Simulation summary

PaV44 (I4/mmm, No. 139) was studied in r2SCAN (remark: the magnetic order is undecided), where its largest atomic magnetic moment equals 0.42 Bohr magnetons, its magnetic polarization J equals 0.00 T and its unsigned degree of spin polarisation at EF equals 1 %.
Within r2SCAN, PrNi4Ru (Cmmm) (remark: 4f moments left out) is found to have a largest atomic magnetic moment of 1.12 Bohr magnetons, a magnetic polarization J of 0.42 T, an unsigned degree of spin polarisation at EF of 40 % and a magnetic energy difference ΔE = E_other − EFM (lowest-energy other order) of 26 meV per magnetic atom.